Calculated properties

CaPd2SiAs [Fmm2] by PBEsol => volume 17.6 Å³ per atom
CaTiV2O8 [I-4m2] by r2SCAN => volume 11.8 Å³ per atom
ordered MgCuAs0.75P0.25 [I4mm] by PET-OMAD-S (machine-learned potential) => volume 15.9 Å³ per atom
ordered Sr0.5Ca0.5AuSn [P-3m1] by r²SCAN+D3(BJ)-ATM+SOC => volume 24.9 Å³ per atom